Calculated properties

- CaLaAgCu (F-43m): DFT (LDA) DOS near EF (about ±0.2 eV) 0.694 states/eV per atom, average electron speed at the Fermi level 4.377 10⁵ m/s
- RhNi2Zn3 (P4/mmm): DFT (LDA) DOS near EF (about ±0.2 eV) 0.358 states/eV per atom
- ZrVS3Te (P3m1): DFT (LDA) DOS near EF (about ±0.2 eV) 0.612 states/eV per atom, spin polarisation in the vicinity of the Fermi level 21.14 %, maximum site-projected spin moment 0.972 Bohr magnetons
- Zr3IrNi2Zn3 (P-62m): DFT-HSE06 DOS near EF (about ±0.2 eV) 0.532 states/eV per atom
- LaCoNiAs2 (I-4m2), -2% strain applied along the [001] axis: optB86b-vdW DOS near EF (about ±0.2 eV) 0.885 states/eV per atom, spin polarisation in the vicinity of the Fermi level -37.85 %, maximum site-projected spin moment 0.410 Bohr magnetons, strain-induced change in total energy 1.306 meV per atom, uniaxial stress σ (positive in tension) -1.427 GPa
- ScCo2B2 (Fddd): DFT-r2SCAN DOS near EF (about ±0.2 eV) 0.507 states/eV per atom
- Cu2HgPbSSe3 (Cm): r²SCAN+SOC DOS near EF (about ±0.2 eV) 0.238 states/eV per atom
- LiAl2 (Fm-3m): LAK DOS near EF (about ±0.2 eV) 0.332 states/eV per atom, average electron speed at the Fermi level 11.94 10⁵ m/s
- Fe2Co (Cmmm): DFT (LDA) DOS near EF (about ±0.2 eV) 0.818 states/eV per atom, spin polarisation in the vicinity of the Fermi level -15.00 %, maximum site-projected spin moment 2.512 Bohr magnetons
- ZrRh2Li (P4/mmm), [110]–[001] shear strain: +3.6%: DFT-HSE06 DOS near EF (about ±0.2 eV) 0.350 states/eV per atom, average electron speed at the Fermi level 6.524 10⁵ m/s, strain-induced change in total energy 3.836 meV per atom, tangential stress 2.351 GPa
- gamma-TiCu (P4/nmm), -1.2% biaxial strain in the (100) plane: DFT-HSE06 DOS near EF (about ±0.2 eV) 0.423 states/eV per atom, average electron speed at the Fermi level 4.928 10⁵ m/s, strain-induced change in total energy 2.413 meV per atom, mean in-plane stress σ∥ (positive = tensile) -2.375 GPa
- V2CGe (P63/mmc), [1-100]–[11-20] shear strain: +2.25%: WC DOS near EF (about ±0.2 eV) 0.642 states/eV per atom
- ScZrRhCu (F-43m), under biaxial strain of +0.75% in the (001) plane: LDA+SOC DOS near EF (about ±0.2 eV) 0.782 states/eV per atom, average electron speed at the Fermi level 3.724 10⁵ m/s
- Zr2AgGa (Pmm2): TM DOS near EF (about ±0.2 eV) 0.675 states/eV per atom, average electron speed at the Fermi level 3.018 10⁵ m/s
- Ag2HfAs2 (P-3m1): LAK DOS near EF (about ±0.2 eV) 0.066 states/eV per atom
- MgLaAgSi2 (I-4m2): WC DOS near EF (about ±0.2 eV) 0.487 states/eV per atom
- LaPtN (P42/mmc): DFT-r2SCAN DOS near EF (about ±0.2 eV) 0.422 states/eV per atom, isotropically averaged Drude plasma energy 1.843 eV, in-plane Drude plasma frequency 1.910 eV, intraband plasma frequency ωp (E ∥ c) 1.699 eV, direction-averaged ρλ 45.08 10⁻¹⁶ Ω m², bulk resistivity × MFP, basal plane 39.03 10⁻¹⁶ Ω m²
- CaAuZn2Sn (I4mm), cell parameters taken from CaAuZn2Ge: DFT-r2SCAN DOS near EF (about ±0.2 eV) 0.355 states/eV per atom
- TaCuGe2 (P4/mmm): LDA+SOC DOS near EF (about ±0.2 eV) 0.520 states/eV per atom, average electron speed at the Fermi level 5.352 10⁵ m/s
- MnPd2Pb (Fm-3m): DFT-HSE06 DOS near EF (about ±0.2 eV) 0.333 states/eV per atom, spin polarisation in the vicinity of the Fermi level -0.91 %, Hill shear modulus 30.51 GPa, Hill Young's modulus EH 83.84 GPa, stiffness matrix element C11 128.5 GPa, stiffness matrix element C12 101.8 GPa
- Nb3TiC4 (Cmmm): LDA (VWN) DOS near EF (about ±0.2 eV) 0.353 states/eV per atom
- TiReSSe3 (P3m1): BEEF-vdW DOS near EF (about ±0.2 eV) 0.650 states/eV per atom, spin polarisation in the vicinity of the Fermi level 61.55 %, maximum site-projected spin moment 0.740 Bohr magnetons
- TaZr2Se6 (P-3m1): optB88-vdW DOS near EF (about ±0.2 eV) 0.342 states/eV per atom
- FeRh2In (P4/mmm): r²SCAN+SOC DOS near EF (about ±0.2 eV) 0.584 states/eV per atom, maximum site-projected spin moment 3.418 Bohr magnetons, highest atom-resolved orbital moment mL in absolute value 0.044 Bohr magnetons